Q: What does PBEsol give for K2NaCsCl4 [Amm2, No. 38] (remark: doubtful: the cell and its end members may not have kept one structure)?
A: The energy relative to the composition-weighted average of CsKCl2 and NaKCl2 in their Cmcm forms is 36.31 meV/atom.